First-principles data

Task: estimate the r²SCAN+rVV10//rev-vdW-DF2 result for the reaction Mo(N(CH3)2)2(NH)* → Mo(N(CH3)2)2* + NH* on Mo/N-terminated β-Mo2N(001) (remark: the same calculation in rev-vdW-DF2 missed its lab check).
Answer: reaction barrier measured from the adsorbed reactant 1.31 eV

Task: estimate the rev-vdW-DF2 result for CCCHCHCCHO* dissociation to CCCHCHCCO* + H* at the (111) surface of molybdenum (remark: this method missed its lab check).
Answer: reaction barrier measured from the adsorbed reactant 0.33 eV

Task: estimate the rev-vdW-DF2 result for the surface reaction cyclo[CH$_{2}$CH$_{2}$CH$_{2}$CH$_{2}$CH$_{2}$](ads) → cyclo[CH$_{2}$CH$_{2}$CH$_{2}$CH$_{2}$CH](ads) + H(ads) on Ru(10-11) (remark: this method missed its lab check).
Answer: reaction barrier measured from the adsorbed reactant 0.50 eV and transition-state energy referenced to the vapor-phase reactant -0.17 eV

Task: estimate the optB88-vdW//rev-vdW-DF2 result for the reaction Ir(C2H4)2(acac)* → Ir(CH3C(O)CC(CH3)O)(C2H4)2* + H* on Ir(111) (acac: acetylacetonate) (remark: the same calculation in rev-vdW-DF2 missed its lab check; it probably has a faster way to split).
Answer: reaction barrier measured from the adsorbed reactant 0.78 eV and transition-state energy referenced to the vapor-phase reactant -1.70 eV

Q: What does rev-vdW-DF2 give for the reaction SiH2Cl2* → SiHCl2* + H* on Cu(111) (remark: this method missed its lab check)?
A: The reaction barrier measured from the adsorbed reactant is 0.03 eV and the transition-state energy referenced to the vapor-phase reactant is -0.41 eV.

Task: estimate the r²SCAN+rVV10//rev-vdW-DF2 result for the dissociation step *Ti(NH)Br → *TiBr + *NH on the (100) facet of TiN terminated by both N and Ti (remark: the same calculation in rev-vdW-DF2 missed its lab check; the saddle has no imaginary mode on a rigid slab).
Answer: reaction barrier measured from the adsorbed reactant 2.64 eV

Task: estimate the rev-vdW-DF2 result for the reaction SiI3N(CH3)2* → SiI2N(CH3)2* + I* on Si-terminated hexagonal MoSi2(10-11) (remark: this method missed its lab check; the surface itself rearranges).
Answer: reaction barrier measured from the adsorbed reactant 0.20 eV and transition-state energy referenced to the vapor-phase reactant -0.66 eV

Task: estimate the optB88-vdW//rev-vdW-DF2 result for the reaction CH2NC(CH2)N* → CH2CN* + CH2N* on Si-terminated NiSi2(111) (remark: the same calculation in rev-vdW-DF2 missed its lab check).
Answer: reaction barrier measured from the adsorbed reactant 0.61 eV

Q: What does rev-vdW-DF2 give for SiH$_{3}$F* → SiH$_{2}$F* + H* on Si/Ti-terminated Ti$_{5}$Si$_{3}$(0001) (remark: this method missed its lab check; the program warned about an electronic state; the saddle has no imaginary mode on a rigid slab; the barrier may be too low, as DFT didn't follow the whole path; it probably has a faster way to split; the saddle is mainly another motion than the bond's breaking)?
A: The reaction barrier measured from the adsorbed reactant is 0.52 eV.

Q: What does rev-vdW-DF2 give for the dissociation step *CHCHCHCHCH → *CHCHCH + *C$_{2}$H$_{2}$ on the (111) facet of NiSi terminated by both Ni and Si (remark: this method missed its lab check)?
A: The reaction barrier measured from the adsorbed reactant is 0.89 eV.

Q: What does rev-vdW-DF2 give for the conversion of Ta(CH$_{3}$O)(NH$_{3}$)* to Ta(CH$_{3}$OH)(NH$_{2}$)* on N-terminated ε-TaN(10-11) (remark: this method missed its lab check)?
A: The reaction barrier measured from the adsorbed reactant is 1.15 eV.

Task: estimate the rev-vdW-DF2 result for the decomposition of SiIN(CH$_{3}$)$_{2}$* into SiN(CH$_{3}$)$_{2}$* and I* over Si/Ti-terminated TiSi$_{2}$(131) in the C54 phase (lattice constants ordered a < b < c) (remark: this method missed its lab check; a bond is so stretched that an adsorbate may be little more than its pieces; the barrier may be far too high, as the path may not begin at the reactant's lowest pose; the path may not begin at the reactant's pose; the saddle is mainly another motion than the bond's breaking).
Answer: reaction barrier measured from the adsorbed reactant 1.22 eV

Q: What does optB88-vdW//rev-vdW-DF2 give for the reaction Si2Cl6* → 2 SiCl3* on Si-terminated Mo3Si(110) (remark: the same calculation in rev-vdW-DF2 missed its lab check; only an estimate, as no saddle converged)?
A: The reaction barrier measured from the adsorbed reactant is 0.24 eV and the transition-state energy referenced to the vapor-phase reactant is -0.50 eV.

Q: What does r²SCAN+rVV10//rev-vdW-DF2 give for the reaction (Cp)* → CHCHCHCHCH* on Rh(111) (remark: the same calculation in rev-vdW-DF2 missed its lab check; the slab's lower magnetic state isn't used)?
A: The reaction barrier measured from the adsorbed reactant is 1.17 eV.

Q: What does RPBE//rev-vdW-DF2 give for the reaction W(N(CH3)2)* → W* + N(CH3)2* on Si-terminated tetragonal WSi2(112) (remark: the saddle has no imaginary mode on a rigid slab; the barrier may be too low, as DFT didn't follow the whole path)?
A: The reaction barrier measured from the adsorbed reactant is 1.57 eV.

Q: What does rev-vdW-DF2 give for Al(CH$_{3}$)Cl* → Al(CH$_{3}$)* + Cl* on Al/Ir-terminated IrAl(110) (remark: this method missed its lab check)?
A: The reaction barrier measured from the adsorbed reactant is 0.19 eV.

Task: estimate the rev-vdW-DF2 result for the reaction Al(CH3CH(CH2)CH3)2(Cp)* → Al(CH3CH(CH2)CH3)(Cp)* + CH3CH(CH2)CH3* on Al-terminated θ-CuAl2(001) (remark: this method missed its lab check).
Answer: reaction barrier measured from the adsorbed reactant 0.30 eV and transition-state energy referenced to the vapor-phase reactant -0.96 eV

Task: estimate the rev-vdW-DF2 result for the reaction Al(CH3)3* → Al(CH3)2* + CH3* on Al/Ni-terminated NiAl(110) precovered with 3.7 (Cp) per nm² (simulation cell of 1.64 nm² in the surface plane) (remark: this method missed its lab check on clean surfaces' barriers; it may split as it lands; the barrier may be too high, as the path starts above the reactants' lowest state; the saddle has no imaginary mode on a rigid slab; the saddle is mainly another motion than the bond's breaking).
Answer: reaction barrier measured from the adsorbed reactant 1.25 eV

Task: estimate the r²SCAN+rVV10//rev-vdW-DF2 result for dissociation of adsorbed NbCl$_{4}$ into NbCl$_{3}$* and Cl* on Si-terminated NbSi$_{2}$(10-12) (remark: the same calculation in rev-vdW-DF2 missed its lab check; the saddle is mainly another motion than the bond's breaking).
Answer: reaction barrier measured from the adsorbed reactant 0.17 eV